Computed values

Ti2TaNbCu8 in C2/m, monoclinic (under biaxial strain of +2% in the (010) plane, other dimensions fixed) was studied in r2SCAN (remark: without LO-TO splitting), where its top zone-centre optical mode equals 297 cm-1.
Sn3Pb2Si3 in P3m1, trigonal was studied in WC, where its formation energy equals 0.29 eV atom⁻¹.